{"formula": "cubic Y₄AsSe₃", "sg": "Pm3̄m, cubic", "case": "neutral vacant arsenic site, relative to the pure elements, supercell of 32 atoms", "xc": "r2SCAN+D3(BJ)", "defect formation energy [eV]": 4.36}